Formula	Symmetry	Theory	Remark	Mixing energy relative to TiPdIn and TiPtIn in the P-62m structure [meV atom⁻¹]
Ti3PdPt2In3	P-6	BEEF-vdW	doubtful: the cell and its end members may not have kept one structure	9.940